DFT results

| Formula | Symmetry | Method | N(E) within ~0.4 eV of EF [states/eV per atom] |
|---|---|---|---|
| orthorhombic Nb3Ru4Ge4 | Immm, orthorhombic | r²SCAN | 0.645 |